Computed values

crystal  symmetry  theory  shear elastic modulus [GPa]  E [GPa]  experiment
Hf5 N8 Rb1 Zr2  P-6m2  DFT (r2SCAN)  125  312  -
Ga3 Mn1 Nb11 O36 W1  P1  DFT (r2SCAN)  49  126  -
B30 Ba7  P4/mmm  r2SCAN+rVV10  67  156  -
CuVO2  C2/m  r2SCAN+U  51  138  -
Sc7SiS5  Cmcm  DFT (r2SCAN)  56  141  -
YMg3N3  P-31m  DFT (r2SCAN)  84  205  -
Fe5 Zn1  P4/mmm  DFT (r2SCAN)  55  149  -
NaNbTe2  P21/m  r2SCAN+rVV10  29  72  -
Be2 Mo1  Fd-3m  DFT (PBEsol)  165  392  -
ordered BeSn₀.₅Si₀.₅P₂  I-4  DFT (r2SCAN)  63  154  -
C27 W26  P-6m2  DFT (r2SCAN)  263  642  -
Al2 O7 Si2  P2₁/c  DFT (r2SCAN)  122  299  -
Ca2 Sn5 Te8  P4/mmm  DFT (r2SCAN)  15  39  -
palladium  P-62m  DFT (PBEsol)  47  130  Pd (Fm-3m): shear modulus 43 GPa (polycrystal, 298 K, coarse-grained, ultrasonic), Young's modulus 123 GPa (polycrystal, 293 K)
C2 Ta2 W1  Immm  DFT (r2SCAN)  182  453  -
TlBO3  Pnma  r2SCAN+rVV10  40  109  -